DFT results

Within rev-vdW-DF2, the PDMAT precursor on a clean Ta(110) surface (undissociated, 0.81 molecules/nm²) (remark: partly dissociated, with a bond stretched by over 18%; at best metastable, as a reacted form is lower in r2SCAN+rVV10) is found to have a minimum N-Ta distance between adsorbate N and surface Ta of 2.22 Å.